Computed values

HSEsol run on ordered InP0.5As0.5 (P-4m2), lattice fixed to that of In2PSb finished: computed direct gap Eg,dir = 0.186 eV